Computed values

At the DFT (r2SCAN) level, BaMgAg in P-62m shows an average atomic basin volume of barium from Bader analysis of 30.9 Å³, an average atomic basin volume of magnesium from Bader analysis of 18.8 Å³ and an average atomic basin volume of silver from Bader analysis of 43.9 Å³. At the DFT (r2SCAN) level, KAlP2S7 in C2 shows an average atomic basin volume of potassium from Bader analysis of 23.3 Å³, an average atomic basin volume of aluminum from Bader analysis of 4.7 Å³, an average atomic basin volume of phosphorus from Bader analysis of 10.3 Å³ and an average atomic basin volume of sulfur from Bader analysis of 30.4 Å³.